ordered In0.8Al0.2P0.8Sb0.2(100) surface (space group I-4m2, no. 119), 4.2 Å film by DFT (PBEsol) → ionisation energy 4.61 eV
SrRh2Zn (space group R-3m, no. 166) by DFT (PBEsol) → N(E) within ~0.2 eV of E_F 0.759 states/eV per atom, average electron speed at the Fermi level 2.239 10⁵ m/s, shear modulus (VRH average) 32.32 GPa, Hill-averaged Young's modulus 85.56 GPa, stiffness matrix element C11 217.3 GPa, stiffness matrix element C12 88.34 GPa
Rh3Cu (space group R-3m), (11-20) surface, 13.3 Å film by vdW-DF-C09 → vacuum work function 4.60 eV
Te2Se (space group P63mc) by TASK → calculated minimum vertical band gap 0.938 eV
TiNb4TaC6 (space group P1, no. 1), neutral niobium vacancy (site 4 of 4), 36-atom cell by r2SCAN+SOC → N(E) within ~0.4 eV of E_F 0.288 states/eV per atom
In2Ga5Sb7 (space group I-4m2, no. 119) by HSE06 hybrid DFT → calculated widest band gap in the vicinity of the Fermi level 0.485 eV, calculated energy gap between occupied and unoccupied states 0.485 eV
CaCrNiAs2 (space group I-4m2, no. 119), tungsten replacing chromium, 1 in 5 by optB88-vdW (remark: doubtful: it includes the strain energy of another functional's geometry) → ΔE_sub 0.87 eV
BaSrIrGa (space group Cm, no. 8) by r2SCAN meta-GGA → N(E) within ~0.4 eV of E_F 0.786 states/eV per atom, shear modulus (VRH average) 7.23 GPa, Hill-averaged Young's modulus 19.77 GPa, Voigt-Reuss-Hill Poisson ratio ν_VRH 0.367, polycrystalline P-wave velocity 2.448 km s⁻¹, polycrystalline transverse sound velocity 1.121 km s⁻¹